First-principles data

SrMgAu₂ (space group P4/mmm, no. 123) | AM05 | lowest optical phonon at the zone centre (negative if imaginary) 63.53 cm⁻¹
HfMnAu4 (space group C2/m), +4.5% shear strain between [010] and [100] | PET-OMat-S (machine-learned potential) (remark: without LO-TO splitting) | highest zone-center phonon 185 cm⁻¹
MgBeHg₂S₄ (space group I4̄2m, no. 121) | r2SCAN | lattice constant a 5.597 Å | lattice constant c 11.09 Å | density 5.378 g/cm³ | mean distance to the nearest neighbour 2.281 Å
ordered Zn₀.₈Hg₀.₂Te (space group R3m, no. 160) | Stillinger-Weber (force field) (remark: without LO-TO splitting) | highest zone-center phonon 275 cm⁻¹